{"formula": "4H-SiC", "case": "interstitial zinc (Znᵢ), 4H host, defect charge +2", "xc": "r²SCAN + T-matrix", "remark": "not checked against measurements; the defect's scattering is probably a little low; a charged defect's resonance can depend on the cell's size", "lowest resonant phonon-scattering frequency, sharp or broad, from the scattering phase shifts [THz]": 5.3}